[PBE+D3(BJ)] trigonal Mo₄SSe₅Te₂ [#156], P3m1 site ordering, fraction of unlike pairs = 4%: energy relative to the P3m1 order with 12% unlike pairs = 0.843 meV/atom
[MACE-MPA-0+D3(BJ) (machine-learned potential)] BiGa2N3 [P3m1]: volume = 13.8 Å³ per atom
[PW91] tetragonal ordered Ge₀.₂₅Si₀.₇₅O₂ [#81], +1.5% biaxial strain parallel to (001): volume = 14.9 Å³ per atom
[GGA-PBE] orthorhombic ordered W₀.₅Mo₀.₅O₃ [#25], (001) biaxial strain, ε_∥ = +2.4%, ε_⊥ = 0: mean distance to the nearest neighbour = 1.846 Å, shortest distance from W to its first shell of neighbours = 1.770 Å, longest distance from W to its first shell of neighbours = 1.951 Å
[GGA-PBEsol] SbTaO4 [Pmn21]: shear modulus (Hill average) = 49.78 GPa, Young's modulus (Hill average) = 121.5 GPa, Poisson's ratio (Hill average) = 0.220, longitudinal speed of sound in a polycrystal = 4.325 km/s, transverse speed of sound in a polycrystal = 2.591 km/s
[GGA-PBE] villiaumite (sodium fluoride), +2% biaxial strain parallel to (111): lowest optical phonon at the zone centre (negative if imaginary) = 211.1 cm⁻¹, mean electronic relative permittivity = 1.847, long-wavelength refractive index (mean over directions) = 1.359, birefringence (extraordinary less ordinary index) = -0.004 [experimental value: unstrained NaF (Fm-3m): electronic permittivity 1.7 (square of refractive index), refractive index 1.326 (single crystal, visible)]
[rev-vdW-DF2] monoclinic ordered MoSe₀.₅Te₁.₅ [#6], -1% biaxial strain parallel to (001): density of states within about 0.4 eV of the Fermi level = 0.345 states/eV per atom, energy relative to the unstrained cell = 2.168 meV/atom, mean in-plane stress, positive in tension = -1.427 GPa
[PBE+D3(BJ)] alpha-stannous oxide, +2.4% axial strain along [001] at fixed cross-section (remark: without LO-TO splitting): highest zone-center phonon frequency = 449 cm⁻¹
[GGA-PBE] trigonal Cd₆S₃Se₂Te [#157], +3% axial strain along [11̄00] at fixed cross-section: calculated band gap = 0.43 eV
[GGA-PBE] orthorhombic ZnPbPSb [#25], fixed ZnSnPSb cell: density of states within about 0.2 eV of the Fermi level = 0.147 states/eV per atom, mean Fermi velocity = 4.533 10⁵ m/s
[GGA-PBEsol] orthorhombic CdCuO₂ [#26]: density = 6.775 g/cm³, mean distance to the nearest neighbour = 1.995 Å, lattice constant a = 3.694 Å, lattice constant b = 5.051 Å, lattice constant c = 5.465 Å, mean distance from the Cu site to its 4 nearest neighbours = 1.952 Å
[GGA-PBE] GeNbAsO6 [P312]: hole mass (harmonic mean over directions) = 0.557 m_e
[DFT-LDA] GaBSb2 [R3m] (remark: without LO-TO splitting): highest zone-center phonon frequency = 563 cm⁻¹
[r²SCAN] orthorhombic rubidium graphite [#70], +1.2% strain applied along the [010] axis (remark: doubtful): density of states within about 0.4 eV of the Fermi level = 0.177 states/eV per atom
[GGA-PBEsol] tetragonal silicon ditelluride [#122]: volume = 32.4 Å³ per atom
[GGA-PBEsol] monoclinic TaNbV₂O₁₀ [#6], -2.4% biaxial strain parallel to (100): static dielectric constant = 20.8
[HSE] FeS, sheet (remark: doubtful: this k-mesh is coarse for a metal): work function = 4.89 eV
[GGA-PBEsol] orthorhombic ordered InP₀.₂₅Sb₀.₇₅ [#25]: elastic Debye temperature = 211.9 K
[DFT-LDA] monoclinic PtAgCu₄ [#6] (remark: doubtful: it includes the strain energy of another functional's geometry): formation energy = -0.02 eV per atom
[PET-MAD-S 1.6+D3(BJ) (machine-learned potential)] rhombohedral ordered Cd₀.₅Zn₀.₅O [#160]: volume = 13.7 Å³ per atom
[GFN1-xTB (tight binding)] zinc-blende SiGe [F-43m]: volume = 23.1 Å³ per atom
[r²SCAN] PtPd3Si4 [R3], on the lattice of PtNi3Si4: density of states within about 0.2 eV of the Fermi level = 0.325 states/eV per atom
[PET-OMat-S (machine-learned potential)] tetragonal MnIr₆Ni₅ [#123]: volume = 12.7 Å³ per atom
[GGA-PBEsol] Ruddlesden–Popper KLaTiO₄, under 7.5 GPa pressure (remark: without LO-TO splitting): highest zone-center phonon frequency = 897 cm⁻¹
[GGA-PBEsol] cubic potassium niobium oxide [#221], sheared by +2.25% between the [001] and [110] axes: mean distance to the nearest neighbour = 2.152 Å, shortest distance from K to its first shell of neighbours = 2.794 Å, longest distance from K to its first shell of neighbours = 2.839 Å
[GGA-PBE] NbRuCoAl [P4mm], +2% uniaxial strain along [001], other dimensions held: calculated band gap = 0.00 eV
[GGA-PBE] tetragonal TaNbS₅ [#107]: volume = 34.5 Å³ per atom
[WC] MgCdS2 [P3m1], at 4 GPa: volume = 22.4 Å³ per atom
[PBE+D3+U] Zn2SeTe [P3m1]: hole mass (harmonic mean over directions) = 0.259 m_e
[GGA-PBE] Ruddlesden-Popper Sr₃Mo₂O₇ [#139], +1% biaxial strain parallel to (001) (remark: doubtful): energy relative to the unstrained cell = 1.915 meV/atom
[MACE-MPA-0 (machine-learned potential)] hexagonal LuNi₅ [#191], +1% strain applied along the [11̄00] axis: energy relative to the unstrained cell = 0.803 meV/atom, uniaxial stress, positive in tension = 1.924 GPa
[revPBE] Ge3Si3C2 [R3m]: density of states within about 0.2 eV of the Fermi level = 0.156 states/eV per atom